Computed values

Calculations on HfZrCl6 [P-31m, no. 162] with r²SCAN+D4 yield a computed band gap of 0.1 eV.
With r²SCAN, of the electrons alone, at long wavelengths, we obtain for BiB3S6 [R3, no. 146] a birefringence of 0.522 and a refractive index of 2.324.
With HSE06, we obtain for KVO3·H2O [P1, no. 1] a computed band gap of 4.4 eV.
With r2SCAN, we obtain for HfRuP [Pnma] a width of the hyperbolic range of photon energy of 0.00 eV, a chroma C* of 4, a lightness L* of 77, a redness a* of 3, a yellowness b* of 2 and a least plasma energy over polarisations of 2.59 eV.
With r²SCAN+rVV10, we obtain for TlAuBr4 [I4/mcm, no. 140] a formation energy of -0.4 eV per atom.
Calculations on NaOCN [Pnma, no. 62] with r2SCAN yield a volume of 14 Å³ per atom.
Calculations on Tc2AlSi2 [I4/mmm] (compare: mixture) with RPBE against the same mixture yield an energy in RPBE above the mixture of its competing phases of 1 meV per atom.
Calculations on LiMnTe2 [P4/mmm, no. 123] with r2SCAN yield a root-mean-square Fermi velocity of 6.29 10⁵ m/s and an excess of the majority spin's squared plasma frequency over the minority's of 15.6 eV².
With anisotropic Eliashberg theory in PBEsol, we obtain for Li2ZnGe [P63/mmc] a superconducting temperature by anisotropic Eliashberg theory of 0.0 K.
With r²SCAN+rVV10, we obtain for Na5SbS4I2 [Amm2, no. 38] a volume of 29 Å³ per atom.
With r2SCAN, we obtain for Heusler Ru2MnSi [Fm-3m, no. 225] a spin polarisation of the current, negative for the minority spin of 0.0 %, a lowest plasma frequency of any direction of 3.88 eV, a highest plasma frequency of any direction of 3.88 eV, a resistivity times mean free path of 13.4 10⁻¹⁶ Ω m², a resistivity times mean free path, along the best axis of 13.4 10⁻¹⁶ Ω m² and a resistivity times mean free path, along the worst axis of 13.4 10⁻¹⁶ Ω m².
Calculations on PbSnF4 [Pmmn, no. 59] with r²SCAN+rVV10 yield a density of 6.39 g/cm³, an energy above competing phases of 52 meV/atom and a cohesive energy of 4.16 eV/atom. As measured, PbSnF4 (tetragonal, P4/nmm) has a density of 6.57 g/cm³ (X-ray density).